Simulation summary

[PBEsol (partly with r2SCAN force constants) + T-matrix and Boltzmann transport] monoclinic HfO2 in P21/c, Be on Hf's site, charge -2, Be relaxed off the site, like an interstitial beside a vacancy, no free-carrier scattering, 1e20 defects/cm³ (remark: the same calculation in r2SCAN missed its lab check on dopants that give free carriers; the host's anharmonic force constants fit less well than usual): avg. phonon-defect scattering rate (ΔM only, f = 1.5 THz) = 0.92 ns⁻¹, avg. phonon-defect scattering rate (ΔM only, f = 2 THz) = 2.7 ns⁻¹, avg. phonon-defect scattering rate (ΔM only, f = 3 THz) = 14 ns⁻¹, avg. phonon-defect scattering rate (ΔM only, f = 4 THz) = 39 ns⁻¹, avg. phonon-defect scattering rate (ΔM only, f = 6 THz) = 52 ns⁻¹, avg. phonon-defect scattering rate (ΔM only, f = 8 THz) = 15 ns⁻¹
[ωB97M-V/SMD//B3LYP-D4] transition state in the aqueous oxidation of the Si-Si bond of SiH(GeH3)2-SiH3 (a cluster model of SiGe) by H2O2, 3 further explicit waters, etchant at 1 mol/L, one-step oxidation; at this point: 2 Si-O bonds form, Si-Si breaks, O-O breaks and 4 H transfers: Wiberg bond order (WBO) of the silicon–silicon bond to the leaving group = 0.74, IAO atomic charge at the Si centre = 0.08 e, intrinsic atomic orbital (IAO) charge of the departing silicon = 0.64 e, Wiberg bond index of the forming Si–O bond = 0.15